Calculated properties

| crystal | symmetry | system | theory | remark | ε(+1/0) − E_VBM at ΔV/V = -1.5% (hydrostatic) [eV] | ε(+1/0) − E_VBM at ΔV/V = +1.5% (hydrostatic) [eV] | (+1/0) transition level above the valence band maximum under -2% biaxial (001) in-plane strain, for the lowest-energy orientation [eV] | (+1/0) transition level above the valence band maximum under +2% biaxial (001) in-plane strain, for the lowest-energy orientation [eV] | defect level E(+1/0) − Ev in the most stable orientation, uniaxially stressed along [110] to -1% strain [eV] | defect level E(+1/0) − Ev in the most stable orientation, uniaxially stressed along [110] to +1% strain [eV] |
|---|---|---|---|---|---|---|---|---|---|---|
| diamond cubic Si | Fd-3m | pair made of a substitutional C dopant and a substitutional As dopant, most stable geometry for each charge state | HSE06 | the pair may not be bound | 0.716 | 0.621 | 0.640 | 0.409 | 0.564 | 0.557 |